| formula | case | theory | remark | result |
|---|---|---|---|---|
| the reaction HN(CH3)2* → N(CH3)2* + H* on Al-terminated γ-TiAl(110) precovered with 8.8 C per nm² | 1.37 nm² cell | RPBE//rev-vdW-DF2 | the layer has a lower arrangement that the search missed; the surface itself rearranges; counts from the reactant's rearranged layer; may include a further rebuilding of the surface; the layer is metastable | energy of the transition state less that on the clean surface, both relative to the gas -1.19 eV |
| tetragonal BaTiO$_3$ | bismuth dopant on a titanium site | DD-RSH-CAM | the perfect host is probably unstable at 0 K | distance from the Bi atom to its nearest neighbour, O (charge +1) 2.05 Å; displacement of the Bi atom from the lattice site (charge +1) 0.14 Å; distance from the Bi atom to its nearest neighbour, O (charge -1) 2.21 Å; displacement of the Bi atom from the lattice site (charge -1) 0.07 Å |
| associated product pair Cu(acac)I + SiH$_2$IOC(CH$_3$)(CHC(CH$_3$)(O)) of the gas-phase ligand exchange between Cu(acac)2 and SiH$_2$I$_2$ | doublet; acac: acetylacetonate | ωB97X-D3(BJ) | - | entropy at 298 K and 1 bar relative to the separated reactants -176.2 J/(mol K); Cu-I distance (additional bond between the two reactants) 2.60 Å; Cu-I Mayer bond order (additional bond between the two reactants) 0.63; total Hirshfeld charge on the first reactant's atoms 0.32 e; net spin population on the first reactant's atoms 0.77 |
| OH⁻-induced splitting of GeH$_2$F-SiH$_3$ (SiGe model cluster) at its Ge–Si bond under aqueous conditions | 3 additional explicit water molecules, 1 M etchant, associative mechanism | ωB97M-V/SMD//B3LYP-D4 | this method missed its lab check; no saddle was found, so a constrained structure stands in for it | Gibbs energy of the second transition state relative to the separated reactants (Ge-Si breaks, 25 °C) 83.1 kJ/mol; Gibbs energy of the third transition state relative to the separated reactants (Ge-O forms, 25 °C) 79.3 kJ/mol |